compound  symmetry  method  remark  highest-frequency Γ mode without LO–TO splitting [1/cm]
rhombohedral Ga$_{5}$As$_{4}$Sb  R3m  GFN1-xTB (tight binding)  without LO-TO splitting  244